DFT results

When Ni3Ag2Cu3Al4 (#156) is calculated with MACE-MPA-0 (machine-learned potential), the volume per atom is 13.4 A^3/atom.